DFT results

Within ωB97X-V, the transition structure for Mo(C2H5)Br4I formation from MoBr4 and CH3CH2I by gas-phase oxidative addition (singlet path) (remark: spin-contaminated) is found to have a C···I separation in the bond undergoing cleavage of 2.63 Å, a Mayer bond order of the scissile carbon–iodine bond of 0.36, a bond-forming Mo···C distance of 2.25 Å, a Mayer's bond order for the nascent molybdenum-carbon bond of 0.70, a bond-forming Mo···I distance of 2.79 Å and a Mayer's bond order for the nascent molybdenum-iodine bond of 0.94.